Calculated properties

Crystal & Space group & Method & Volume [Å³ per atom] \\
\hline
Mg5SeS4 & C2/m & HSE06+D3 & 17.2 \\
tetragonal ReAlSi & P4/nmm & DFT (r2SCAN) & 13.5 \\
Li5TiP3 & Imm2 & hybrid DFT (HSE06) & 16.6 \\
orthorhombic Ba3Si4 & Cmcm & DFT (r2SCAN) & 31.9 \\